Simulation summary

With rev-vdW-DF2//r2SCAN+rVV10, we obtain for the reaction Ru(tmm)(CO)3 → C7H5O3Ru* + H* (by C-H scission; Ru(tmm)(CO)3 = tricarbonyl(trimethylenemethane)ruthenium) at a full inhibitor layer of 3-hexyne (bound by hexyne → C6H9* + ½ H2; 3.3 per nm²), less one molecule per cell, on clean Mo(110) surface (1.54 nm² supercell) (remark: not checked against measurements) a reaction energy (from the separated reactants to the adsorbed products) of -1.22 eV.
Calculations on the elementary step cyclo[C(CH₃)(SiI)CHCHCHCH]* → C5H4Me* + SiI* on the silicon-terminated PtSi(011) surface (cell with b < a < c) with r2SCAN+rVV10//rev-vdW-DF2 (remark: not checked against measurements) yield a reaction energy (each species adsorbed separately) of 0.01 eV.
Calculations on Al(CH₃)Cl₂(ads) → Al(CH₃)Cl(ads) + Cl(ads) on the Cu(111) surface with r2SCAN+rVV10//rev-vdW-DF2 (remark: this method puts whole depositions too far uphill) yield a reaction energy (each species adsorbed separately) of 0.15 eV.
Calculations on the rearrangement of surface-bound C6 from its cyclic to its open-chain isomer on the Rh (111) facet (chain-C6: a chain of bare carbon atoms, ring-C6: a ring of bare carbon atoms) with rev-vdW-DF2 (remark: not checked against measurements) yield a reaction energy (each species adsorbed separately) of -0.28 eV.
With rev-vdW-DF2, we obtain for the reaction CCHCHCHC(C)CHC* → CCHC(C)CHCHCC* + H* on Ru(0001) precovered with 3.9 O per nm² (1.02 nm² cell) (remark: not checked against measurements; the layer rearranges into a higher form than its reference, and a lower one may exist) a reaction energy (each species adsorbed separately) of 0.99 eV.
With optB88-vdW//r2SCAN+rVV10, we obtain for the reaction O-H* + EtI → O-C2H5* + HI (EtI = iodoethane) on a-HfO₂ (6.7 OH/nm²) (1.19 nm² supercell) (remark: not checked against measurements; one patch of a glass that a learned potential made) a reaction energy (from the separated reactants to the adsorbed products) of -0.22 eV, a reaction energy (from the separated reactants to the separated products) of 0.26 eV and a desorption energy of the gaseous product of 0.47 eV.
With rev-vdW-DF2, we obtain for splitting of chemisorbed SiH₃Br into adsorbed SiH₃ and a bromine adatom on Si-terminated WSi₂(112) with the tetragonal structure (remark: not checked against measurements) a reaction energy (each species adsorbed separately) of -1.30 eV.
Calculations on surface decomposition of COH* to CO* + H* on the Si termination of NbSi₂(101̄2) with optB88-vdW//rev-vdW-DF2 (remark: not checked against measurements) yield a reaction energy (each species adsorbed separately) of -0.95 eV.
With HSE06-D3(BJ)//r2SCAN+rVV10, we obtain for the reaction Ru(EtCp)2 → Ru(EtCp)* + EtCp* (Ru(EtCp)2 = bis(ethylcyclopentadienyl)ruthenium) on a-InGaZnO₄ (6.9 OH/nm²) (1.16 nm² supercell) (remark: not checked against measurements; one patch of a glass that a learned potential made; the slab has a lower form) a reaction energy (from the separated reactants to the adsorbed products) of 0.67 eV.
With r2SCAN+rVV10, we obtain for the etch step *Ti + *OH + HF(g) → *Ti-F + H2O(g) (HF turning OH into H2O; once the site has reacted with 1 HF) on bare anatase TiO₂(001) (1.28 nm² surface cell) (remark: not checked against measurements) a reaction energy (from the separated reactants to the separated products) of 0.36 eV and a reaction energy (from the separated reactants to the separated products, at the best site found) of -0.26 eV.
Calculations on the etch step (*N)2(*NH)SiF + HF(g) + H2O(g) → (*N)(*NH)SiF2 + *NH + H2O(g) (HF breaking the Si-N back bond (to *N), with H2O as the proton's relay) on a-Si₃N₄ (NH₂ areal density = 4.3 nm⁻², NH areal density = 4.3 nm⁻²) (central Si with r(Si–F) = 1.61 Å and r(Si–N) = 1.70, 1.78, 1.82 Å before reaction, scissile bond 1.78 Å, A_cell = 1.16 nm²) with r2SCAN+rVV10 (remark: not checked against measurements; its edge-sharing tetrahedra may be unusually reactive; one patch of a glass that a learned potential made; one site of one small amorphous model; the surface is metastable, as it has a lower form) yield a reaction energy (from the separated reactants to the separated products) of -1.28 eV and a reaction energy (from the separated reactants to the adsorbed products, before desorption) of -1.86 eV.
With RPBE//rev-vdW-DF2, we obtain for the reaction Ta(NH3)Br5* → Ta(HBr)(NH2)Br4* on N-terminated ε-TaN(10-11) (remark: this method puts whole depositions too far uphill) a reaction energy (each species adsorbed separately) of 1.30 eV.
With optB88-vdW//rev-vdW-DF2, we obtain for the surface reaction Ir(CH₂CHCH₂)₂(ads) + O(ads) → Ir(CH₂CHCH₂)(CH₂CHCH)(ads) + OH(ads) on Ir(211) (remark: this method puts whole depositions too far uphill) a reaction energy (each species adsorbed separately) of -0.03 eV.
With rev-vdW-DF2//r2SCAN+rVV10, we obtain for the reaction O-H* + MoOCl4 → O-MoOCl3* + HCl at a full inhibitor layer of aniline (bound by aniline + OH* → C6H6N* + H2O; 4.5 per nm²), less one molecule per cell, on a-Al₂O₃ (7.2 OH/nm²) (1.11 nm² supercell) (remark: not checked against measurements; one patch of a glass that a learned potential made; the slab has a lower form) a reaction energy (from the separated reactants to the separated products) of 0.99 eV.
With r2SCAN+rVV10//rev-vdW-DF2, we obtain for the dissociation of adsorbed cyclo[CH(SiCl₂)CHCHCHCH] into adsorbed Cp and SiCl₂ on the Si-terminated TiSi(210) surface (lattice parameters b < c < a) (remark: not checked against measurements) a reaction energy (each species adsorbed separately) of -0.21 eV.
With r2SCAN+rVV10, we obtain for the reaction H* + H* → H2(g) (recombinative desorption) at two neighbouring rebonded atoms at a step's foot (Ge-H and Ge-H) on stepped H-covered Si(001)-(2×1) with SB steps of the rebonded type (4.73 nm² surface cell) (remark: not checked against measurements) a reaction energy (to the separated products) of 1.69 eV, a reaction energy (to the adsorbed products, before desorption) of 1.64 eV and a desorption energy of the gaseous product of 0.04 eV.
Calculations on the bond scission of adsorbed SiCl₃CH₃ that gives CH₃* and SiCl₃* on the Si-terminated (101̄2) surface of TaSi₂ with RPBE//rev-vdW-DF2 (remark: not checked against measurements) yield a reaction energy (each species adsorbed separately) of 0.04 eV.
Calculations on the dissociation of adsorbed SiCl₂I into adsorbed SiClI and Cl on the Ni/Si-terminated NiSi(111) surface with rev-vdW-DF2 (remark: not checked against measurements; the surface itself rearranges; a bond is so stretched that an adsorbate may be little more than its pieces) yield a reaction energy (each species adsorbed separately) of -0.68 eV.
With PBE0-D3(BJ) on r2SCAN+rVV10 geometries, we obtain for the reaction Si-N + H2S → Si-SH + H-N of one molecule with one Si-N bond in hydrogenated amorphous SiCN with 39 atomic percent hydrogen (simulated as Si₃₆N₂₂C₂₈H₅₄) (for one typical 1.73 Å bond joining the target Si (neighbors: 2 N, 2 C) to the leaving N (neighbors: 1 H, 2 Si, angles to this bond 121° and 123°)) (remark: the same calculation in r2SCAN+rVV10 missed its lab check on reaction energies; the glass is a bond-switching model; the attacked bond doesn't fully break) a reaction energy (from the free gas and the empty glass, negative if favourable) of 0.73 eV.
Calculations on Co(0001): cyclo[CH₂CH₂CH₂CH₂CH₂CH₂]* → cyclo[CH₂CH₂CH₂CH₂CH₂CH]* + H* with rev-vdW-DF2 (remark: not checked against measurements) yield a reaction energy (each species adsorbed separately) of 0.25 eV.
Calculations on the reaction Si-O + HF → Si-F + H-O of one molecule with one Si-O bond in OSG (SiCOH) with two methyl groups per three Si atoms (modeled as Si₂₇C₁₈O₄₅H₅₄) (at one 1.64 Å bond selected for a low product energy, attacked Si coordinated by 3 O and 1 C, leaving O by 2 Si, Si–O–Si angle 134°) with r2SCAN+rVV10 (remark: this method missed its lab check on reaction energies; the glass is a bond-switching model) yield a reaction energy (from the free gas and the empty glass, negative if favourable) of -0.81 eV.
With r2SCAN+rVV10//rev-vdW-DF2, we obtain for the reaction Si3H8* → SiH3SiH2* + SiH3* on Si-terminated C49-TiSi2(021) (axes a < c < b) (remark: not checked against measurements; an adsorbate has partly split) a reaction energy (each species adsorbed separately) of -1.22 eV.
With r2SCAN+rVV10//rev-vdW-DF2, we obtain for surface decomposition of CH₃C* to CH₂C* + H* on the Si termination of Mo₃Si(110) (remark: not checked against measurements) a reaction energy (each species adsorbed separately) of 0.27 eV.
Calculations on the reaction In-O + H2O → In-OH + H-O of one molecule with one In-O bond in amorphous In₂O₃ network (single representative site, r(In–O) = 2.19 Å, 6 O on the attacked In, 4 In on the leaving O, angles to the bond 98°/106°/108°) with r2SCAN+rVV10 (remark: this method missed its lab check on reaction energies; a learned potential made the glass; other bonds change too; the search is unsure in glasses with a metal; the molecule falls apart with no barrier; the attacked bond doesn't fully break; counted from a lower form of the glass) yield a reaction energy (from the free gas and the empty glass, negative if favourable) of 0.75 eV.
Calculations on the RuAl(100) surface reaction AlH₂(N(CH₃)₂) → AlH₂ + N(CH₃)₂ (Al termination, all species adsorbed) with rev-vdW-DF2 (remark: this method puts whole depositions too far uphill) yield a reaction energy (each species adsorbed separately) of 0.70 eV.
With r2SCAN+rVV10//rev-vdW-DF2, we obtain for Al(N(CH₃)₂)3Cl → Al(N(CH₃)₂)3 + Cl (all species adsorbed, Al₃Ta(110), Al termination) (remark: this method puts whole depositions too far uphill) a reaction energy (each species adsorbed separately) of -0.29 eV.
With optB88-vdW//rev-vdW-DF2, we obtain for the reaction CHOH* → CH* + OH* on Si-terminated tetragonal MoSi2(112) (remark: not checked against measurements; the surface itself rearranges) a reaction energy (each species adsorbed separately) of -1.96 eV.
With rev-vdW-DF2//r2SCAN+rVV10, we obtain for the etch step (*Si)SiCl3 + Cl(g) → *Si• + SiCl4(g) (Cl• breaking the last Si-Si back bond; once the site has reacted with 2 HCl) on H-terminated Si(100)-(2×1), one H per dimer atom (1.18 nm² surface cell) (remark: not checked against measurements; its electronic state is in doubt; without the halogen atom's spin-orbit coupling) a reaction energy (from the separated reactants to the adsorbed products, before desorption) of -2.53 eV.
With rev-vdW-DF2, we obtain for the surface reaction between Al(CH₃)₂* and WOF₄* giving Al(CH₃)₂F* and WOF₃* on tungsten (110) (remark: this method puts whole depositions too far uphill; a bond is so stretched that an adsorbate may be little more than its pieces) a reaction energy (each species adsorbed separately) of -1.36 eV.
With optB88-vdW//rev-vdW-DF2, we obtain for the bimolecular surface step Ir(CO)₃(ad) + Al(CH₃CH(CH₂)CH₃)3Cl(ad) → Ir(CH₃CH(CH₂)CH₃)(CO)₃(ad) + Al(CH₃CH(CH₂)CH₃)2Cl(ad) on the Al/Ir-terminated (110) facet of IrAl (remark: this method puts whole depositions too far uphill; a bond is so stretched that an adsorbate may be little more than its pieces; an adsorbate has partly split) a reaction energy (each species adsorbed separately) of -1.08 eV.
Calculations on the reaction AlH2(N(CH3)2)* → AlH(N(CH3)2)* + H* on Al-terminated θ-CuAl2(001) with optB88-vdW//rev-vdW-DF2 (remark: this method puts whole depositions too far uphill) yield a reaction energy (each species adsorbed separately) of 0.13 eV.
With RPBE//rev-vdW-DF2, we obtain for the surface reaction SiClF₃* → SiF₃* + Cl* on the Si-terminated MnP-type RhSi(011) surface (axes b < a < c) (remark: not checked against measurements) a reaction energy (each species adsorbed separately) of -0.91 eV.